Calculated properties

- ReMn2CuSi5 (space group Imm2), gap: own, wavelength: 365, period: 100, width: 30, height: 150: r2SCAN, with independent particles n_film(365 nm) 4.52, thin-film extinction coefficient (k) at λ = 365 nm 2.27